First-principles data

crystal; case; functional; remark; bond dissociation energy at 0 K [eV]
gas-phase dissociation In(NMe2) → In + NMe2; -; ωB97M-V//ωB97X-D3(BJ); not checked against measurements; 2.42
gas-phase dissociation GaCl2(OSiMe3) → GaCl(OSiMe3) + Cl; -; PBE0-D3(BJ)//ωB97X-D3(BJ); not checked against measurements; 4.17
cleavage of the CHF₂–I bond in gas-phase CHF₂I; -; r2SCAN-D4//ωB97X-D3(BJ); not checked against measurements; 2.15
cleavage of the MoH₂–H bond in gas-phase MoH₃; -; ωB97M-V//ωB97X-D3(BJ); not checked against measurements; 2.46
the gas-phase dissociation Co(CO)(NO)(PH3) → Co(CO)(NO) + PH3; -; PBE0-D3(BJ)//ωB97X-D3(BJ); not checked against measurements; 1.19
the gas-phase dissociation SiF3(SMe) → SiF3 + SMe; -; ωB97M-V//ωB97X-D3(BJ); not checked against measurements; 4.06
the gas-phase dissociation iBu → iPr + CH2; parent molecule: isobutyl radical; CCSD(T)//ωB97X-D3(BJ); not checked against measurements; 4.09
the gas-phase dissociation HfMeCl → HfMe + Cl; -; r2SCAN-D4//ωB97X-D3(BJ); not checked against measurements; 5.32
cleavage of the NH–C bond in gas-phase HNC; parent molecule: hydrogen isocyanide; PBE0-D3(BJ)//ωB97X-D3(BJ); not checked against measurements; 8.97
cleavage of the ScCl₂–Br bond in gas-phase ScCl₂Br; -; B2GP-PLYP-D3(BJ)//ωB97X-D3(BJ); not checked against measurements; 4.67
cleavage of the SCl–O bond in gas-phase SOCl; -; B2GP-PLYP-D3(BJ)//ωB97X-D3(BJ); not checked against measurements; 4.70
cleavage of the SiOCl–Cl bond in gas-phase SiOCl₂; -; B2GP-PLYP-D3(BJ)//ωB97X-D3(BJ); not checked against measurements; 4.25